DFT results

rev-vdW-DF2 on r2SCAN+rVV10 geometries gives one triplet O2 molecule in GeS2 in non-crystalline form (at the bottleneck of one simulation cell, centered 2.51 Å from the nearest atom of the unperturbed glass, shortest guest–host contact O···S 3.06 Å) (remark: not checked against measurements; a learned potential made the glass; the search can miss sites where the gas takes an electron or reacts) an Ea for permeation (highest transition state on the easiest route through the glass vs. the free gas) of 0.36 eV and a diffusion barrier (highest point on the lowest-barrier path through the glass, relative to the lowest-energy site) of 0.50 eV. PBE0-D3(BJ) on r2SCAN+rVV10 geometries gives one Ar atom in MgAl2O4 in non-crystalline form (at one cell's bottleneck, in a ring of 4 Al, 1 Mg and 5 O atoms, centred 1.12 Å from the nearest atom of the undisturbed glass, closest contact Ar to Al 2.24 Å) (remark: not checked against measurements; a learned potential made the glass; bonds of the glass change; a lower path may be missing) an Ea for permeation (highest transition state on the easiest route through the glass vs. the free gas) of 4.11 eV and a diffusion barrier (highest point on the lowest-barrier path through the glass, relative to the lowest-energy site) of 3.36 eV. r2SCAN on r2SCAN+rVV10 geometries predicts that one Xe atom in amorphous TiSi2O6 (at one cell's bottleneck, in a ring of 4 Ti, 4 Si and 8 O atoms, centred 1.49 Å from the nearest atom of the undisturbed glass, closest contact Xe to O 2.76 Å) (remark: not checked against measurements; a learned potential made the glass; bonds of the glass change) has an Ea for permeation (highest transition state on the easiest route through the glass vs. the free gas) of 3.35 eV. PBE0-D3(BJ) on r2SCAN+rVV10 geometries predicts that one N2 molecule in amorphous Sc2O3 (remark: not checked against measurements; a learned potential made the glass; for the intact gas, which may also react with the glass; in some cells a lower path may be missing, or the gas is partly an ion, which semilocal DFT favours, or one of the path's saddles is unconfirmed, so the barrier may be too low) has a permeation energy barrier ΔE_perm (top of the easiest pathway through the glass, with the free gas as zero), median value for 5 cells of 4.41 eV and a median diffusion barrier over 5 cells (highest point on the lowest-barrier path through the glass, relative to the lowest-energy site) of 2.85 eV.